DFT results

formula; space group; case; method; result
tetragonal Hf₄Os₅Al; P4/mmm; -; r2SCAN; net magnetic moment 0.00 μB per atom
monoclinic In₂Sn₃S₇; P2₁/m; -; HSE06; formation energy -0.49 eV per atom
orthorhombic ErNiSi; Pnma; -; r2SCAN; volume 16.4 Å³ per atom
orthorhombic Ta₅Mo₆Fe; Immm; (123)-oriented surface; r2SCAN; surface energy 2.83 J/m²
La4Os6O19; I23; -; r2SCAN; "largest atomic moment 0.63 μB; magnetisation 0.06 T; size of the spin polarisation at Fermi level 98 %; lead of parallel spins over the best other order -25 meV per magnetic atom"
orthorhombic Ba₂AgO₃; Immm; (110)-oriented surface; r2SCAN; surface energy 0.53 J/m²
hexagonal lithium borocarbide; P6₃/mmc; -; HSE06; formation energy -0.41 eV per atom
GdBiO3; R-3; -; r2SCAN; volume 15.9 Å³ per atom
cubic CrIn₄; Im-3m; (100)-oriented surface; r2SCAN; surface energy 0.87 J/m²
chalcopyrite zinc silicon arsenide; -; -; derived from r²SCAN and from AFQMC on cohesion (with the RPA's size correction); cohesive energy by AFQMC per volume 0.1524 eV/Å³
Mg5SeS4; I4/mmm; -; r²SCAN+rVV10; bulk modulus 78 GPa
orthorhombic silicon monotelluride; Cmc2₁; -; r²SCAN+rVV10; "density 4.51 g/cm³; energy above competing phases 58 meV/atom; cohesive energy 3.68 eV/atom"